Simulation summary

Calculations on an O atom (bonded to 2 In and 2 Zn; 2.95 Å from the defect) at an O vacancy (charge 0; the missing O was bonded to 2 Ga and 1 Zn; nearest metals Ga at 1.4 Å, Ga at 1.7 Å, Zn at 2.0 Å, Zn at 3.0 Å and In at 3.2 Å) in a-In–Ga–Zn–O with cation ratio In:Ga:Zn = 2:1:2 with HSE06 on r2SCAN geometries (remark: such values missed their lab check; a learned potential made the glass) yield a NQCC C_Q for ¹⁷O of -3.68 MHz.

Calculations on the solution-phase equilibrium [Co(C2H7O7P2)(H2O)4]⁺ ⇄ [Co(C2H6O7P2)(H2O)4] + H⁺ (solvent: water) (ligand, in any protonation state: 1-hydroxyethane-1,1-diphosphonate) with ωB97M-V/SMD//B3LYP-D4 with 12 explicit outer waters (remark: this method missed its lab check; the method's mean absolute error on like measurements is 1.6 log units) yield a −log Ka at 25 °C of -1.3 and a standard reaction Gibbs energy at 25 °C of -7.6 kJ mol⁻¹.

With rev-vdW-DF2//r2SCAN+rVV10, we obtain for a full inhibitor layer of chlorotrimethylsilane (bound by SiMe3Cl + H* → SiC3H9* + HCl) on a-Si3N4 surface bearing 4.3 NH2 groups and 4.3 NH groups per nm² (1.16 nm² cell, 2.6 molecules per nm²) (remark: r2SCAN+rVV10 missed its lab check on layers' densities and losses; one patch of a glass that a learned potential made; the full layer is unfavourable at 200 °C and 100 Pa; the slab has a lower form; this layer may not form) a mean reaction energy per molecule of 0.32 eV and an energy change on re-adsorption of the most loosely bound inhibitor molecule of 0.63 eV.

Calculations on the removal of one surface atom as YF3(g) on initially clean bixbyite Y2O3(111) after adsorption of 6.2 HF/nm² (1.94 nm² cell) with HSE06//r2SCAN+rVV10 (remark: not checked against measurements; a rebuilt layer, which a real surface needn't reach; an upper bound) yield an energy required for removal at the least strongly held site found, any ligands being taken from the surface of 5.73 eV.